{"compound": "bare Ru(0001)", "system": "reaction [C5H6O2]H* + Ru(dmpd)2 → [C5H6O2]Ru(dmpd)* + Hdmpd (Ru(dmpd)2 = bis(2,4-dimethylpentadienyl)ruthenium) at a full inhibitor layer of acetylacetone (enol) (bound by Hacac → C5H7O2* + ½ H2; 2.5 per nm²), less one molecule per cell,, 1.57 nm² cell, gas at 10 Pa", "method": "transition-state theory on rev-vdW-DF2//r2SCAN+rVV10", "remark": "not checked against measurements; from a constrained structure, not a true saddle; with estimated vibrations", "log10 of the surface reaction rate constant relative to the adsorbed state, k in s⁻¹, T = 250 °C": -1.2}
{"compound": "amorphous HfO2 with 6.7 OH per nm²", "system": "reaction O-H* + HfCp(NMe2)3 → O-Hf(C5H5)(NMe2)2* + HNMe2 (HfCp(NMe2)3 = (cyclopentadienyl)tris(dimethylamido)hafnium) at a full inhibitor layer of hexanethiol (bound by HexSH + OH* → C6H13S* + H2O; 4.2 per nm²), 1.19 nm² cell, gas at 10 Pa", "method": "transition-state theory on rev-vdW-DF2//r2SCAN+rVV10", "remark": "not checked against measurements; from a constrained structure, not a true saddle; one patch of a glass that a learned potential made; with estimated vibrations", "log10 of the surface reaction rate constant relative to the adsorbed state, k in s⁻¹, T = 250 °C": -45.4}
{"compound": "amorphous Si3N4 with 4.3 NH2 and 4.3 NH per nm²", "system": "reaction N-H* + Ru(cymene)(chd) → N-Ru(cymene)(chd·H)* (Ru(cymene)(chd) = (1,3-cyclohexadiene)(p-cymene)ruthenium) at a full inhibitor layer of acetylacetone (enol) (bound by Hacac + NH2* → C5H7O2* + NH3; 3.4 per nm²), less one molecule per cell,, 1.16 nm² cell, gas at 10 Pa", "method": "transition-state theory on rev-vdW-DF2//r2SCAN+rVV10", "remark": "not checked against measurements; a higher saddle may lie on the way; a spectator ligand has slipped on or left its metal; crowded by its periodic images; from a constrained structure, not a true saddle; its edge-sharing tetrahedra may be unusually reactive; one patch of a glass that a learned potential made; the slab has a lower form; with estimated vibrations", "log10 of the surface reaction rate constant relative to the adsorbed state, k in s⁻¹, T = 250 °C": -31.6}
{"compound": "bare W(110) slab", "system": "reaction [C4H12NSi]* + MoCp2H2 → H* + [C4H12NSi]MoH(C5H5)2* (MoCp2H2 = bis(cyclopentadienyl)dihydridomolybdenum) at a full inhibitor layer of bis(dimethylamino)dimethylsilane (bound by SiMe2(NMe2)2 → SiC4H12N* + C2H6N*; 1.3 per nm²), 1.48 nm² surface unit cell, gas-phase pressure of 10 Pa", "method": "transition-state theory on rev-vdW-DF2//r2SCAN+rVV10", "remark": "not checked against measurements; from a constrained structure, not a true saddle; with estimated vibrations", "log10 of the surface reaction rate constant relative to the adsorbed state, k in s⁻¹, T = 250 °C": -13.3}
{"compound": "bare Cu(111) slab", "system": "reaction Mo(MeCp)(CO)2(NO) → C8H6MoNO3* + H* (by C-H scission; Mo(MeCp)(CO)2(NO) = dicarbonyl(methylcyclopentadienyl)(nitrosyl)molybdenum), 0.88 nm² surface unit cell, gas-phase pressure of 10 Pa", "method": "transition-state theory on rev-vdW-DF2//r2SCAN+rVV10", "remark": "this method missed its lab check on sticking probabilities; a lower path may exist; with estimated vibrations", "log10 of the surface reaction rate constant relative to the adsorbed state, k in s⁻¹, T = 250 °C": -1.8}
{"compound": "amorphous Al2O3 surface with an OH density of 7.2 nm⁻²", "system": "reaction [C2H3O2]* + AlMe3 → Me* + [C2H3O2]AlMe2* (AlMe3 = trimethylaluminium) at a full inhibitor layer of acetic acid (bound by AcOH + OH* → C2H3O2* + H2O; 5.4 per nm²), 1.11 nm² surface unit cell, gas-phase pressure of 10 Pa", "method": "transition-state theory on ωB97M-V//r2SCAN+rVV10", "remark": "not checked against measurements; from a constrained structure, not a true saddle; one patch of a glass that a learned potential made; the reference layer relaxed to a lower form; the slab has a lower form; with estimated vibrations", "log10 of the surface reaction rate constant relative to the adsorbed state, k in s⁻¹, T = 250 °C": -6.6}
{"compound": "amorphous SiO2 surface with an OH density of 4.1 nm⁻²", "system": "reaction [C6H4N3]* + HfCp(NMe2)3 → NMe2* + [C6H4N3]Hf(C5H5)(NMe2)2 (HfCp(NMe2)3 = (cyclopentadienyl)tris(dimethylamido)hafnium) at a full inhibitor layer of benzotriazole (bound by benzotriazole + OH* → C6H4N3* + H2O; 2.1 per nm²), 1.45 nm² surface unit cell, gas-phase pressure of 10 Pa", "method": "transition-state theory on rev-vdW-DF2//r2SCAN+rVV10", "remark": "not checked against measurements; an unconfirmed saddle; one patch of a glass that a learned potential made; the slab has a lower form; with estimated vibrations", "log10 of the surface reaction rate constant relative to the adsorbed state, k in s⁻¹, T = 250 °C": -2.5}
{"compound": "native oxide of tungsten, modeled as amorphous WO3 with 4.1 OH per nm²", "system": "reaction pyridine → C5H4N* + H* (by C-H scission), 1.46 nm² surface unit cell, gas-phase pressure of 10 Pa", "method": "transition-state theory on HSE06-D3(BJ)//r2SCAN+rVV10", "remark": "r2SCAN+rVV10 missed its lab check on sticking probabilities; a lower path may exist; one patch of a glass that a learned potential made; with estimated vibrations", "log10 of the surface reaction rate constant relative to the adsorbed state, k in s⁻¹, T = 250 °C": -12.9}
{"compound": "m-ZrO2(-111) hydroxylated with 4.5 bridging OH nm⁻²", "system": "reaction O-H* + Ru(tmm)(CO)3 → O-Ru(CO)3(tmm·H)* (Ru(tmm)(CO)3 = tricarbonyl(trimethylenemethane)ruthenium) at a full inhibitor layer of butanethiol (bound by BuSH + OH* → C4H9S* + H2O; 3.0 per nm²), 1.33 nm² surface unit cell, gas-phase pressure of 10 Pa", "method": "transition-state theory on rev-vdW-DF2//r2SCAN+rVV10", "remark": "not checked against measurements; with estimated vibrations", "log10 of the surface reaction rate constant relative to the adsorbed state, k in s⁻¹, T = 250 °C": 0.8}
{"compound": "Cu2O(100) with 5.6 bridging OH per nm² (a model of copper's native oxide)", "system": "reaction O-H* + CoCp(CO)2 → O-Co(CO)2* + CpH (CoCp(CO)2 = dicarbonyl(cyclopentadienyl)cobalt), 1.43 nm² cell, gas at 10 Pa", "method": "transition-state theory on rev-vdW-DF2//r2SCAN+rVV10", "remark": "this method missed its lab check on sticking probabilities; its electronic state is in doubt; with estimated vibrations", "log10 of the surface reaction rate constant relative to the adsorbed state, k in s⁻¹, T = 250 °C": -2.4}
{"compound": "H-terminated Si(110) (one H per top-layer Si atom)", "system": "reaction Si-H* + SiHCl3 → Si-SiCl3* + H2, 1.25 nm² surface unit cell, gas-phase pressure of 10 Pa", "method": "transition-state theory on HSE06-D3(BJ)//r2SCAN+rVV10", "remark": "r2SCAN+rVV10 missed its lab check on sticking probabilities; with estimated vibrations", "log10 of the surface reaction rate constant relative to the adsorbed state, k in s⁻¹, T = 250 °C": -11.7}
{"compound": "bare (100) face of TiN", "system": "reaction Ru(EtCp)(dmpd) → Ru(EtCp)* + dmpd* (Ru(EtCp)(dmpd) = (2,4-dimethylpentadienyl)(ethylcyclopentadienyl)ruthenium) at a full inhibitor layer of ethanol (bound by EtOH → C2H5O* + ½ H2; 6.7 per nm²), less one molecule per cell,, 1.78 nm² surface unit cell, gas-phase pressure of 10 Pa", "method": "transition-state theory on optB88-vdW//r2SCAN+rVV10", "remark": "not checked against measurements; from a constrained structure, not a true saddle; with estimated vibrations", "log10 of the surface reaction rate constant relative to the adsorbed state, k in s⁻¹, T = 250 °C": -49.0}